Crystal  Symmetry  Case  Functional  Remark  Result
ordered Sn0.25Si0.75  #44  (010)-oriented surface, 19.8-Å-thick slab passivated with hydrogen  N12-SX  -  theoretical E_gap 1.0 eV
FePt4Pd4  #139  -  OFR2  -  electronic density of states near the Fermi level (within about 0.4 eV) 1.080 states/eV per atom; electron spin polarization in an energy window around E_F -9.97 %; largest single-site spin moment (m_max) 3.351 Bohr magnetons
Au5BiS4  P-1  (100) surface, 12.1 Å film  HSE  doubtful: this k-mesh is coarse for a metal  VBM depth below vacuum 5.6 eV
IrBiSb  #14  (100)-oriented surface, d_slab = 12.2 Å  rev-vdW-DF2  -  WF 4.6 eV
Mo2Ru3Ni  #187  molybdenum-site tungsten (W_Mo), 25% W doping  WC  -  electronic density of states near the Fermi level (within about 0.4 eV) 1.171 states/eV per atom
ordered Mg0.5Hg0.5Se  #31  -  PET-OMAD-S (machine-learned potential)  -  compression modulus 47 GPa
LaScP  #139  (100)-oriented surface, d_slab = 4.2 Å  HSE  doubtful: it includes the strain energy of another functional's geometry  surface energy γ 1.0 J m⁻²
Nb6WRh  #139  neutral missing niobium atom (v_Nb) (8-fold site), 32-atom host supercell  r²SCAN  -  electronic density of states near the Fermi level (within about 0.4 eV) 0.847 states/eV per atom
orthorhombic cadmium metastannate  -  tin-site bismuth (Bi_Sn), 1 out of 8  mBEEF  doubtful: it includes the strain energy of another functional's geometry  substitutional energy 3.0 eV
Ir2Si  #225  -  SG4  -  electronic density of states near the Fermi level (within about 0.4 eV) 0.799 states/eV per atom
SrGe2I6  -  neutral missing iodine atom (v_I) (next to 3 Ge) in a sheet, 27-atom host supercell  GGA-PBEsol  -  total magnetic moment per cell 1 Bohr magnetons; largest single-site spin moment (m_max) 0.069 Bohr magnetons
BaRuO4F  #12  -  r²SCAN  -  largest single-site spin moment (m_max) 0.548 Bohr magnetons